Simulation summary

formula	space group	system	theory	remark	result
PPb	R3m, no. 160	-	optB88-vdW	-	density of states within about 0.2 eV of the Fermi energy 0.251 states/eV per atom; mean Fermi speed 5.029 10⁵ m/s
Ge$_5$Sn	Imm2, no. 44	-	rSCAN	-	density of states within about 0.2 eV of the Fermi energy 0.009 states/eV per atom
Ga$_2$Ir	Fm$\bar{3}$m, no. 225	-	AM05+SOC	-	density of states within about 0.2 eV of the Fermi energy 0.423 states/eV per atom; mean Fermi speed 8.421 10⁵ m/s
Ge$_2$PbSi$_2$	Cm, no. 8	-	SOGGA	-	density of states within about 0.2 eV of the Fermi energy 0.113 states/eV per atom
ordered Cs$_{0.5}$Na$_{0.5}$SnSb	P$\bar{3}$m1, no. 164	-	PBEsol+SOC	-	density of states within about 0.2 eV of the Fermi energy 0.465 states/eV per atom
In3TeIS	P3m1	on the lattice of In3TeSeS	r2SCAN	doubtful	density of states within about 0.2 eV of the Fermi energy 0.372 states/eV per atom
Al$_2$Cu$_3$Mo	P4/mmm, no. 123	-	PBEsol	-	density of states within about 0.2 eV of the Fermi energy 0.191 states/eV per atom; shear modulus (VRH average) 78.34 GPa; Young's modulus (Voigt–Reuss–Hill average) 202.9 GPa; C11 255.8 GPa; C12 106.6 GPa; C13 144.6 GPa
N$_5$Nb$_4$	I4/m, no. 87	-	LAK	-	density of states within about 0.2 eV of the Fermi energy 0.201 states/eV per atom